Computed values

Calculations on Cd$_3$GeTe$_4$ (Pm-3m) with HSE06 hybrid DFT yield an E$_f$ of -0.30 eV per atom.